Computed values

Within DFT-r2SCAN, Ga2SrO4 in Pnma is found to have a shear modulus of 89 GPa and a Young's modulus of 228 GPa.
Within DFT-r2SCAN, Zr5C3N2 in R-3m is found to have a shear modulus of 182 GPa and a Young's modulus of 436 GPa.
Within DFT-r2SCAN, SnPdLi4 in P3m1 is found to have a shear modulus of 20 GPa and a Young's modulus of 51 GPa.
Within DFT-r2SCAN, InRu5Hf4 in P4/mmm is found to have a shear modulus of 104 GPa and a Young's modulus of 267 GPa.